crystal  space group  case  theory  average DOS within approximately ±0.2 eV of the Fermi level [states/eV per atom]  average v$_{F}$ [10⁵ m/s]  total energy per atom referenced to zero strain [meV per atom]  τ [GPa]
RuPt  P4/mmm  shear strain of +2.25% between the [001] and [100] directions  vdW-DF-C09  1.369  4.746  4.952  4.769